We ran DFT (r2SCAN) on CaScMgIn (F-43m) and found that its elastic constant (C11) is 65.9 GPa, its elastic constant (C12) is 37.9 GPa and its elastic constant (C44) is 49.5 GPa. We ran DFT (r2SCAN) on tetragonal MoZrMg (P4/nmm) and found that its colour CIELAB (L*) is 80, its colour CIELAB (a*) is -1, its colour CIELAB (b*) is -1 and its colour CIELAB (C*) is 2. When monoclinic Sc6SiS5 (C2/m) is calculated with DFT (r2SCAN), the mean Bader basin volume (Sc) is 10.9 Å³, the mean Bader basin volume (Si) is 27.9 Å³ and the mean Bader basin volume (S) is 25.1 Å³. We ran DFT (r2SCAN) on tetragonal AuPt2Ni (P4/mmm) and found that its nearest neighbours (Ni–Pt) is 2.58 Å and its nearest neighbours (Au–Au) is 2.79 Å. When orthorhombic Zn3Pd2Ti3 (Immm) is calculated with DFT (r2SCAN), the field gradient Vzz (Pd) is 1.56 ×10²¹ V/m², the field gradient's asymmetry (Pd) is 0.64, the quadrupole coupling size (Pd) is 24.8 MHz and the highest NQR line (Pd) is 6.97 MHz. We ran DFT (r2SCAN) on Sc2Rh3Au3 (Pmmm) and found that its electrons per atom (filled shells, Sc 3d) is 1.8, its band centre from the Fermi level (filled shells, Sc 3d) is -2.58 eV, its electrons per atom (filled shells, Rh 4d) is 8.5, its band centre from the Fermi level (filled shells, Rh 4d) is -1.92 eV, its electrons per atom (filled shells, Au 5d) is 9.6 and its band centre from the Fermi level (filled shells, Au 5d) is -4.80 eV. We ran DFT (r2SCAN) on cubic ZnHf (Pm-3m) and found that its electrons per atom (filled shells, Hf 5d) is 3.6, its band centre from the Fermi level (filled shells, Hf 5d) is -1.98 eV, its electrons per atom (filled shells, Zn 3d) is 9.9 and its band centre from the Fermi level (filled shells, Zn 3d) is -7.43 eV. We ran DFT (r2SCAN) on CaLa3In12 (P4/mmm) and found that its plasma frequency is 5.28 eV, its rms Fermi velocity is 7.27 ×10⁵ m/s, its resistivity times mean free path is 14.0 ×10⁻¹⁶ Ω m², its lowest plasma frequency is 5.06 eV, its highest plasma frequency is 5.38 eV and its resistivity times mean free path along best axis is 13.5 ×10⁻¹⁶ Ω m².